Simulation summary

Crystal & Space group & Theory & Result \\
\hline
In5Bi3 & Cmmm & r2SCAN+rVV10 & mean Bader basin volume (In) 26.7 Å³; mean Bader basin volume (Bi) 31.0 Å³ \\
Ca$_{2}$V$_{2}$O$_{7}$(O$_{2}$) & C2/c & r2SCAN & mean Bader basin volume (Ca) 12.1 Å³; mean Bader basin volume (V) 7.6 Å³; mean Bader basin volume (O) 16.9 Å³ \\
MgNi$_{2}$WO$_{6}$ & R3 & r2SCAN+U & mean Bader basin volume (Mg) 4.7 Å³; mean Bader basin volume (Ni) 8.9 Å³; mean Bader basin volume (W) 8.5 Å³; mean Bader basin volume (O) 12.2 Å³ \\
Ca$_{3}$RhC$_{4}$ & C2/m & r2SCAN & mean Bader basin volume (Ca) 13.4 Å³; mean Bader basin volume (Rh) 23.8 Å³; mean Bader basin volume (C) 16.1 Å³ \\
Mg$_{6}$RhZn & I4/mmm & r2SCAN & mean Bader basin volume (Mg) 12.8 Å³; mean Bader basin volume (Rh) 45.2 Å³; mean Bader basin volume (Zn) 28.2 Å³ \\
C3H3AgN2O3S & P21/c & r2SCAN+rVV10 & mean Bader basin volume (Ag) 21.3 Å³; mean Bader basin volume (C) 9.6 Å³; mean Bader basin volume (O) 15.6 Å³; mean Bader basin volume (N) 11.7 Å³; mean Bader basin volume (H) 4.2 Å³; mean Bader basin volume (S) 4.9 Å³ \\
Rb$_{2}$RuTe$_{3}$O$_{12}$ & R$\bar{3}$m & r2SCAN & mean Bader basin volume (Rb) 27.3 Å³; mean Bader basin volume (Ru) 10.6 Å³; mean Bader basin volume (Te) 8.6 Å³; mean Bader basin volume (O) 14.1 Å³ \\
HfCrC & P$\bar{6}$2m & r2SCAN & mean Bader basin volume (Hf) 12.1 Å³; mean Bader basin volume (Cr) 11.1 Å³; mean Bader basin volume (C) 12.0 Å³ \\
K$_{4}$SnTe$_{2}$Se$_{2}$ & Pnma & r2SCAN+rVV10 & mean Bader basin volume (K) 23.5 Å³; mean Bader basin volume (Sn) 22.2 Å³; mean Bader basin volume (Te) 60.4 Å³; mean Bader basin volume (Se) 44.7 Å³ \\
Sr$_{3}$YCoO$_{6}$ & R$\bar{3}$c & r2SCAN+U & mean Bader basin volume (Sr) 16.1 Å³; mean Bader basin volume (Y) 12.8 Å³; mean Bader basin volume (Co) 7.5 Å³; mean Bader basin volume (O) 13.7 Å³ \\
(C$_{2}$H$_{5}$N$_{4}$)(NO$_{3}$) & Cc & r2SCAN+rVV10 & mean Bader basin volume (C) 8.6 Å³; mean Bader basin volume (H) 3.3 Å³; mean Bader basin volume (O) 15.6 Å³; mean Bader basin volume (N) 11.4 Å³ \\
RaNiF$_{4}$ & Cmc2$_{1}$ & r2SCAN+U & mean Bader basin volume (Ra) 26.3 Å³; mean Bader basin volume (Ni) 8.8 Å³; mean Bader basin volume (F) 13.7 Å³ \\
Y$_{2}$InSn & P4/mmm & r2SCAN & mean Bader basin volume (Y) 18.7 Å³; mean Bader basin volume (In) 32.3 Å³; mean Bader basin volume (Sn) 36.1 Å³ \\
CaZn3O4 & Cm & r2SCAN & mean Bader basin volume (Ca) 12.4 Å³; mean Bader basin volume (Zn) 11.3 Å³; mean Bader basin volume (O) 14.5 Å³ \\
RaCrF$_{4}$ & I4/mcm & r2SCAN+U & mean Bader basin volume (Ra) 27.6 Å³; mean Bader basin volume (Cr) 14.0 Å³; mean Bader basin volume (F) 16.4 Å³ \\
Ba4CaCu2Cr4F28 & C2 & r2SCAN+U & mean Bader basin volume (Ba) 23.5 Å³; mean Bader basin volume (Ca) 11.3 Å³; mean Bader basin volume (Cu) 9.3 Å³; mean Bader basin volume (Cr) 6.9 Å³; mean Bader basin volume (F) 13.8 Å³ \\
C$_{10}$H$_{12}$Br$_{6}$N$_{4}$O & Fdd2 & r2SCAN+rVV10 & mean Bader basin volume (C) 9.7 Å³; mean Bader basin volume (H) 4.1 Å³; mean Bader basin volume (O) 20.2 Å³; mean Bader basin volume (N) 14.7 Å³; mean Bader basin volume (Br) 36.9 Å³ \\
Sr$_{2}$Cu$_{2}$Al$_{3}$ & C2/m & r2SCAN & mean Bader basin volume (Sr) 21.0 Å³; mean Bader basin volume (Cu) 25.3 Å³; mean Bader basin volume (Al) 19.8 Å³ \\
C$_{3}$H$_{5}$CuN$_{4}$S & P2$_{1}$/c & r2SCAN+rVV10 & mean Bader basin volume (Cu) 13.7 Å³; mean Bader basin volume (C) 8.6 Å³; mean Bader basin volume (N) 11.6 Å³; mean Bader basin volume (H) 6.5 Å³; mean Bader basin volume (S) 23.0 Å³ \\
CsLiB$_{2}$Cl$_{8}$ & R$\bar{3}$ & r2SCAN+rVV10 & mean Bader basin volume (Cs) 34.4 Å³; mean Bader basin volume (Li) 3.9 Å³; mean Bader basin volume (B) 2.5 Å³; mean Bader basin volume (Cl) 29.4 Å³ \\
AgCdInSe$_{3}$ & Cm & r2SCAN+rVV10 & mean Bader basin volume (Ag) 24.0 Å³; mean Bader basin volume (Cd) 22.1 Å³; mean Bader basin volume (In) 21.4 Å³; mean Bader basin volume (Se) 33.3 Å³ \\
Ta$_{2}$Pd$_{4}$Pt & C2/m & r2SCAN & mean Bader basin volume (Ta) 13.0 Å³; mean Bader basin volume (Pd) 16.1 Å³; mean Bader basin volume (Pt) 18.1 Å³ \\
CeWO5 & C2/c & r2SCAN & mean Bader basin volume (Ce) 15.7 Å³; mean Bader basin volume (W) 8.6 Å³; mean Bader basin volume (O) 14.9 Å³ \\
FrZnF$_{3}$ & Pm$\bar{3}$m & r2SCAN & mean Bader basin volume (Fr) 29.8 Å³; mean Bader basin volume (Zn) 9.4 Å³; mean Bader basin volume (F) 13.0 Å³ \\